{"compound": "O2RbY", "space_group": "R-3m, No. 166", "method": "TASK", "calculated difference between the minimum direct gap and the fundamental gap with the TASK functional [eV]": 0.17}